Computed values

With r2SCAN+rVV10, we obtain for cubic CuAu3(110) deposited on cubic La2O3(110) a closest atomic contact across the interface of 1.92 Å and a dipole potential step across the interface of 2.69 eV.
With r2SCAN+rVV10, we obtain for cubic Pt(110) deposited on hexagonal Be(10-11), fit 3 an ideal work of separation of 4.90 J/m^2, a closest atomic contact across the interface of 2.15 Å and a contact potential difference Φ(film) − Φ(substrate) of 0.243 eV.
Calculations on Ir(111)/α-In2Se3 monolayer (octahedral In down) with r2SCAN+rVV10 (remark: the sheet didn't stay whole) yield an unrelaxed work of separation W_sep of 1.78 J/m^2, an interface distance d of 2.42 Å, a WF of the contact of 5.63 eV and a vacuum level (VL) shift due to the added sheet of -1.62 eV.
Calculations on Mo(110)/InSe monolayer with r2SCAN+rVV10 (remark: the sheet didn't stay whole) yield an unrelaxed work of separation W_sep of 4.39 J/m^2, a WF of the contact of 4.70 eV and a vacuum level (VL) shift due to the added sheet of 0.583 eV.
Calculations on iron disilicide (FeSi2) (Cmce) with DFT (r2SCAN) yield a modulus of rigidity of 147 GPa and a tensile modulus of 354 GPa. Experimentally, it has a Young's modulus of 205 GPa.
With r2SCAN+rVV10, we obtain for 1L-CdCl2/1L-SnS2 an interlayer binding energy per unit area of 10.3 meV Å⁻², an interlayer separation of 3.38 Å and an interlayer dipole step of -0.0381 eV.
Calculations on orthorhombic Ir3Si4(100) deposited on orthorhombic V3B4(001), fit 2 with r2SCAN+rVV10 yield an ideal work of separation of 4.73 J/m^2, a closest atomic contact across the interface of 2.07 Å and a contact potential difference Φ(film) − Φ(substrate) of 0.537 eV.
Calculations on R-3c AlF3(01-12) on P42/mnm TiO2(100) with r2SCAN+rVV10 yield an ideal work of separation of 1.11 J/m^2, a closest atomic contact across the interface of 1.85 Å and a dipole potential step across the interface of 2.45 eV.
With DFT (r2SCAN), we obtain for Ni2HfSb (P63/mmc) a r2SCAN work of adhesion Wad to α-Al₂O₃(0001) of 1.17 J/m^2, a r2SCAN interface energy with α-Al2O3(0001) of 2.42 J/m^2 and a wetting ratio Wa/Wc on α-Al₂O₃(0001) from the r2SCAN meta-GGA of 0.34.
With r2SCAN+rVV10, we obtain for orthorhombic calcium hafnate (Pnma) a DFT (r2SCAN+rVV10) work of adhesion to the silver (111) surface of 0.84 J/m^2.
Calculations on a cubic SnTe(111)/cubic Si(111) junction, fit 3 with r2SCAN+rVV10 with HSE06 band edges yield a barrier height for holes going from the film to the substrate of 0.750 eV and a barrier height for electrons going from the substrate to the film of -0.111 eV. Experimentally, the interface of Si with SnTe has a valence band offset of 0.1 eV (SnTe's edge is the higher, film, 80 to 180 K, thin Te layer at interface, p-type Si (100) substrate, I-V activation energy).
With DFT (r2SCAN), we obtain for LuMo on amorphous ZrO2 (remark: a learned potential made the glass; this method failed a lab check: effective work function on HfO₂) an eWF of 3.56 eV.
Calculations on orthorhombic MoO3(100) deposited on tetragonal LaCuOSe(100) with r2SCAN+rVV10 yield an ideal work of separation of 0.743 J/m^2, a closest atomic contact across the interface of 2.44 Å and a dipole potential step across the interface of 2.66 eV.
Calculations on Sr4As2O (I4/mmm) with r2SCAN+rVV10 yield a modulus of rigidity of 37 GPa and a tensile modulus of 90 GPa.
Calculations on cubic PbTe(100) deposited on cubic LiF(100) with r2SCAN+rVV10 yield an ideal work of separation of 0.269 J/m^2, a closest atomic contact across the interface of 3.32 Å and a dipole potential step across the interface of 0.349 eV.
With r2SCAN with HSE06 band edges, we obtain for Pb on CdS(0001) (remark: this method failed a lab check: a barrier's change between two contacts on one III–V crystal; this method failed a lab check: a barrier's change between two nitrides or other such compounds on Si or Ge) a Schottky barrier height for electrons of 0.0616 eV and a Schottky barrier height for holes of 2.10 eV. When Pb on CdS is measured, the Schottky barrier for electrons is 0.59 eV (300 K, n-type, highest reported value).
Calculations on cubic BaO(100) deposited on tetragonal Cu2ZnGeSe4(001) with r2SCAN+rVV10 yield an ideal work of separation of 0.924 J/m^2, a closest atomic contact across the interface of 1.92 Å and a dipole potential step across the interface of -2.12 eV.
Calculations on a Ru3W/a-HfSiO4 stack with r2SCAN with HSE06 band edges (remark: a learned potential made the glass; doubtful) yield a Schottky barrier height for holes of 4.23 eV.
Calculations on Pnnm CaBr2(010) on P63/mmc MoSe2(0001) with r2SCAN+rVV10 yield an ideal work of separation of 0.153 J/m^2, a closest atomic contact across the interface of 3.50 Å and a dipole potential step across the interface of 0.112 eV.
Calculations on Fm-3m Pt(111) on P-3m1 La2O2S(01-11) with r2SCAN+rVV10 with HSE06 band edges (remark: this method failed a lab check: a barrier's change between two metals on one substrate) yield a Schottky barrier height for electrons of 2.22 eV and a Schottky barrier height for holes of 1.86 eV.
Calculations on a NbW/a-HfO2 stack with r2SCAN with HSE06 band edges (remark: a learned potential made the glass; doubtful) yield a Schottky barrier height for holes of 4.09 eV.
With r2SCAN+rVV10 with HSE06 band edges, we obtain for Pm-3n Mo3Si(110) on F-43m InP(110) (remark: this method failed a lab check: a barrier's change between two metals on one substrate) a Schottky barrier height for electrons of 0.441 eV and a Schottky barrier height for holes of 0.941 eV.
With HSE06 + spin-orbit coupling, we obtain for the GaSb–Hg0.125Cd0.8125Mg0.0625Se heterointerface on a (110) GaSb substrate (remark: this method failed a lab check: barrier for electrons) a barrier height for electrons going from the first layer to the second layer of -0.736 eV.
With DFT (r2SCAN), we obtain for a BiPt/a-Al2O3 stack (remark: a learned potential made the glass) an electrode work function (WF) after interface cleavage of 3.87 eV and an unrelaxed work of separation of 0.153 J/m^2.
With r2SCAN+rVV10, we obtain for tetragonal XeIF7(112) deposited on cubic HfO2(110) an ideal work of separation of 1.13 J/m^2, a closest atomic contact across the interface of 1.97 Å and a dipole potential step across the interface of 1.93 eV.
Calculations on Mo(100)/SnSe monolayer with r2SCAN+rVV10 (remark: the sheet didn't stay whole) yield an unrelaxed work of separation W_sep of 4.20 J/m^2, an interface distance d of 1.87 Å, a WF of the contact of 3.91 eV and a vacuum level (VL) shift due to the added sheet of 0.357 eV.
With r2SCAN+rVV10, we obtain for TaSe2/WSSe monolayer (S side down) an unrelaxed work of separation W_sep of 0.297 J/m^2, an interface distance d of 3.36 Å, a WF of the contact of 5.59 eV and a vacuum level (VL) shift due to the added sheet of -0.878 eV.
Calculations on tetragonal InGaSb2(100) [zincblende (110)] deposited on orthorhombic InSbS3(001) with r2SCAN+rVV10 yield an ideal work of separation of 0.164 J/m^2, a closest atomic contact across the interface of 2.94 Å and a dipole potential step across the interface of 0.0374 eV.
Calculations on Fd-3m Bi2Sn2O7(110) on Pm-3m LaAlO3(110) with r2SCAN+rVV10 yield an ideal work of separation of 1.25 J/m^2, a closest atomic contact across the interface of 1.87 Å and a dipole potential step across the interface of -0.889 eV.
With DFT (r2SCAN), we obtain for Mo3Te4 (R-3) a net magnetization of 0.00 μB/atom.
Calculations on orthorhombic Si2N2O(110) deposited on InSe(0001) (P63/mmc) with r2SCAN+rVV10 yield an ideal work of separation of 0.427 J/m^2, a closest atomic contact across the interface of 2.51 Å and a dipole potential step across the interface of 1.31 eV.
Calculations on R-3m Y2C(10-14) on Fm-3m CaO(100) with r2SCAN+rVV10 yield a closest atomic contact across the interface of 2.34 Å and a dipole potential step across the interface of 2.20 eV.